Simulation summary

tetragonal ScCaSb(100) surface in I4/mmm, no. 139, 4.5 Å thick layer by DFT (PBEsol) → surface formation energy 1.0 J/m2
tetragonal ordered Zr₀.₅Ti₀.₅SiTe in P4mm, no. 99 by r2SCAN meta-GGA (remark: doubtful: it relaxed to a cell whose proportions differ from the given one's by over 8%) → computed energy band gap 0.0 eV
tetragonal Al₅CuPtCo(110) surface in P4mm, no. 99, 4.0 Å thick layer by r2SCAN meta-GGA → mean distance to the closest neighbouring atom 2.517 Å, slab thickness d between the centres of the outermost atoms 2.445 Å, shortest interatomic distance 2.451 Å
Sr2CaI6, neutral Sr vacancy in a sheet, 45-atom cell by DFT-LDA → net magnetic moment of the simulation cell (spin only) 2 μ_B, maximum local spin moment 0.460 μ_B